HCOO/Rh(211) precovered with hfac at a density of 1.7 nm⁻² (1.78 nm² cell, hfac: hexafluoroacetylacetonate) was studied in r2SCAN+rVV10//rev-vdW-DF2 (remark: the same calculation in rev-vdW-DF2 missed its lab check on clean surfaces; the layer has a lower arrangement that the search missed; the search may have missed a lower arrangement of the layer; the slab's lower magnetic state isn't used), where its reaction energy to form it from the gases H2O, CH4 and H2 equals 0.78 eV.
O vacancy in the vicinity of the a-Al2O3/a-ZrO2 interface (1.9 Å into the amorphous Al2O3 from interface 1) was studied in HSE06 (remark: one site in one model; the glass itself may hold the carrier; includes a wider rearrangement of the stack; a lower structure may be missing; this method missed its lab check), where its thermodynamic transition level ε(+2/0) relative to the valence band maximum of amorphous ZrO2 equals 4.50 eV.
The band of the Si-O stretch of O bonded to Hf and Si (one mode per cell) at the reacting site after the step O-H* + SiH3(NSi2H6) → O-SiH3* + disilazane on hydroxylated (-111) surface of monoclinic HfO2 with 2.3 terminal OH/nm² and 2.3 bridging OH/nm² (1.3 nm² cell) was studied in PBEsol (remark: such values missed their lab check in r2SCAN+rVV10; the product may have lower forms), where its harmonic wavenumber equals 847 cm⁻¹.
Within PBE0-D3(BJ)/SMD//B3LYP-D4, aq. HO2⁻ oxidation of SiF3-SiH2SiH3 (Si-Si bond, Si cluster model) (3 further explicit waters, etchant at 1 mol/L, multistep oxidation) (remark: this method missed its lab check) is found to have a Gibbs energy of the fourth transition state relative to the separated reactants (2 Si-O bonds form, Si-Si breaks, O-O breaks and H transfer, 25 °C) of -25.9 kJ/mol and a G(product complex) − G(separated reactants) at 25 °C of -567.6 kJ/mol.